{"formula": "orthorhombic MoWZr", "sg": "Imma, #74", "xc": "DFT-r2SCAN", "CIELAB lightness L*": 83, "a* coordinate in CIELAB color space": -2, "CIELAB yellow-blue coordinate b*": 2, "C* value in CIELAB color space": 3}